formula & symmetry & system & method & remark & result \\
\hline
β-Si3N4(0001) with respective NH2 and NH surface densities of 6.0 and 6.0 nm⁻² & - & reaction N-W(NtBu)2(NMe2)* + NH3 + NH3 → N-W(NtBu)2(NH2)* + HNMe2 + NH3 (co-reactant's ligand exchange; following N-H* + W(NtBu)2(NMe2)2 → N-W(NtBu)2(NMe2)* + HNMe2; the grafted W is bonded to one NH of the surface), computational cell spanning 1.50 nm^2 & r2SCAN+rVV10 & - & length of the newly formed W–N bond in the product 1.96 Å \\
one adsorbed titanium atom at a step with a triangular microfacet (B type) on the (111) surface of rhodium & - & - & transition-state theory on r2SCAN+rVV10 with PBEsol's prefactor & this method missed its lab check on barriers; the slab's magnetism may be an artefact; only a scale, as the barrier is under 3 kT & k_edge per path for hopping along the step foot (T = 400 °C) 9.7e+10 s⁻¹ \\
polar orthorhombic HfO2 & Pca2_1 & Ti at the Hf position complexed with Y at the Hf position, charge 0, spin 1/2, about C1 symmetry, nucleus: Hf with 7 O at 2.08 to 2.20 Å, 2.13 Å from the atom with the most spin & HSE06 & hardly checked against measurements for such a metal; a lower, rearranged state exists; the electron may be partly the host's own; the isotropic part lacks core polarization & smallest-magnitude principal value of the ¹⁷⁷Hf hyperfine tensor -16.3 MHz; intermediate-magnitude principal value of the ¹⁷⁷Hf hyperfine tensor -16.4 MHz; largest-magnitude principal value of the ¹⁷⁷Hf hyperfine tensor -18.0 MHz \\
a single S adatom on Os(0001) & - & - & r2SCAN+rVV10 & - & shortest interatomic distance to Os at the equilibrium adsorption site (lowest in energy) 2.34 Å; adsorption height at the most stable site, measured from the clean surface's topmost atom 1.71 Å; Bader charge at the lowest-energy site -0.48 e; adatom local spin magnetic moment, magnitude, by Hirshfeld analysis at the energetically most favorable site 0.00 μ_B; ΔE_hcp-fcc -0.068 eV \\
a free-standing (001) film of 6 cation layers cut from monoclinic (P21/c) ZrO2 & - & 2×1 cell, bare, doped with 1 Zn for Zr and 1 O vacancy per 54 Å² cell, dopants in the outermost cation layer & r2SCAN+rVV10 & not checked against measurements & mean Zn ECoN 3.4; average Zn–ligand distance in the first coordination shell 1.948 Å; mean QTAIM charge of Zn 1.29 e; distance from the O vacancy to the nearest Zn atom 2.35 Å; average change in bond vectors far from the dopants 0.02 Å \\
Ti5Si3 & P6_3/mcm & Fe at the Si position & optB86b-vdW on r2SCAN geometries & not checked against measurements & solution energy of Fe relative to bulk Fe and bulk Si 2.20 eV \\
reaction Mo(N(CH3)2)4* → Mo(CH3NCH2)(N(CH3)2)3* + H* on Si-terminated tetragonal MoSi2(112) precovered with 19.4 Mo per nm² & - & periodic surface cell of 1.65 square nanometres & RPBE//rev-vdW-DF2 & the clean surface was searched harder than the layer; the clean surface's value is doubtful & ΔE_TS relative to the clean surface (gas-phase reference for both) -2.46 eV \\
reaction Al(CH3CH(CH2)CH3)(dmap)* → Al(dmap)* + CH3CH(CH2)CH3* on Al-terminated NiAl(100) & - & dmap: 1-dimethylamino-2-propoxide & optB88-vdW//rev-vdW-DF2 & this method puts whole depositions too far uphill & reaction energy for separately adsorbed reactants and products -0.21 eV \\
bare AlN (10-10) substrate & - & surface Al atom (bonded to 3 N, and to N of the adsorbate; level with the adsorbate-free surface's top heavy atom; one of 3 alike) beside the adsorbed product of the step Ti(NMe2)4 → Ti(NMe2)3* + NMe2*, adsorbate coverage of 1.08 per nm² & HSE06 ΔSCF on r2SCAN+rVV10 geometries & its lab check passed, but had no case like this; its calibration, in a metal, may not carry over; the product may have lower forms & BE(Al 2p3/2) relative to E_vac of the surface prior to adsorption (single-line experimental calibration) 77.80 eV \\
elementary step AlH(CH3)2* → Al(CH3)2* + H* on Al3Sc(111) (Al/Sc termination, Sc precoverage 10.3 nm⁻²) & - & periodic surface cell of 1.16 square nanometres & rev-vdW-DF2 & this method missed its lab check on clean surfaces' barriers; the clean surface was searched harder than the layer; the clean surface's value is doubtful & ΔE_TS relative to the clean surface (gas-phase reference for both) -0.91 eV \\
substitutional Pd on the Rh site 3.3 Å below the Si-terminated (011) surface of MnP-type RhSi & - & c > a > b cell setting & BEEF-vdW on rescaled rev-vdW-DF2 geometries & the same calculation in rev-vdW-DF2 missed its lab check on pure metals & energy to replace one rhodium atom with palladium using the elemental solids as reservoirs 0.50 eV \\
amorphous Al2O3 with 7.2 OH groups/nm² & - & N atom (bonded to 2 C and Si) of intact adsorbed SiH2(NEt2)2, adsorbate coverage of 0.45 per nm² & r2SCAN ΔSCF on r2SCAN+rVV10 geometries & not checked against measurements; one small patch, and a learned potential made the glass; the surface is metastable, as it has a lower form & N 1s binding energy shift with respect to N bonded to 2 C and Si in vapour-phase SiH2(NEt2)2 0.21 eV; initial-state part of the N 1s shift (relative to N bonded to 2 C and Si in gaseous SiH2(NEt2)2) 0.88 eV; final-state (screening) part of the N 1s shift (relative to N bonded to 2 C and Si in gaseous SiH2(NEt2)2) -0.67 eV \\
the gas-phase oxidative addition NiCl2 + CH4 → NiH(CH3)Cl2 & - & - & ωB97X-D3(BJ) & - & triplet-path activation entropy from the free reactants (298 K, 1 bar) -79.5 J/(mol K); ZPE correction to ΔH‡ (triplet surface, relative to separated reactants) -17.0 kJ mol⁻¹ \\
amorphous SiO2 with 4.1 OH per nm² & - & band of the antisymmetric Si-O stretch of O bonded to C and Si (mixed with the skeletal bend at Si bonded to C and three O; O-C stretch of CH3 bonded to O; one mode per cell) at the reacting site after the step O-H* + Si(nPr)(OMe)3 → O-Si(nPr)(OMe)2* + MeOH, 1.5 nm² cell & rev-vdW-DF2 & one small patch, and a learned potential made the glass; the product may have lower forms & avg. bond length (stretching bonds) 1.651 Å \\
fluorinated bixbyite In2O3(111), with 3.4 bridging F per nm² & - & C atom (in C5HF6O2; bonded to O and 2 C; one of 2 alike) of reacted hexafluoroacetylacetone (enol) (split into C5HF6O2 (on In) and H (on O)), coverage 0.56 per nm² & r2SCAN on r2SCAN+rVV10 geometries & other products may be lower & Bader charge on C in the ground state 0.80 e; initial-state ΔBE(C 1s) range across like atoms (max − min) 0.07 eV \\
amorphous InGaZnO_x (In/Ga/Zn molar ratio 5/1/6) & - & In atom (with a share of the trapped electrons; neighbours O at 2.09, 2.09, 2.20 and 2.47 Å; nearest metal Zn at 2.66 Å; 1.92 Å from the defect) at an O vacancy holding one H (charge -1; as H on metal; the missing O was bonded to 2 In and 2 Zn; nearest metals Zn at 1.8 Å, In at 1.9 Å, In at 1.9 Å, Zn at 2.5 Å and Zn at 3.1 Å) & r2SCAN & a learned potential made the glass; the structure isn't a minimum in HSE06; metals trap two of the electrons, and in HSE06 such forms are almost never as stable as charge +1 & change in s-orbital occupation in the atomic sphere relative to the same atom in the defect-free structure 0.09 \\